Computed values

The reaction O-WCl4* + AlEt3 → O-WEtCl3* + AlEt2Cl (ligand swap with a co-reactant; following O-H* + WCl5 → O-WCl4* + HCl; the grafted W is bonded to one O and one OH of the surface) on silanol-terminated SiO2(101) in the α-cristobalite structure, α_OH = 4.9 OH/nm² (single silanols only) (surface cell area 1.63 nm²) was studied in HSE06-D3(BJ)//r2SCAN+rVV10 (remark: not checked against measurements; a lower path may exist), where its transition-state energy relative to the adsorbed state equals 0.14 eV, its E_TS − E(separated reactants) equals -1.22 eV, its barrier for the back reaction of the adsorbed products equals 1.01 eV and its overall energy barrier including desorption (largest rise from any state to a later one) equals 1.26 eV.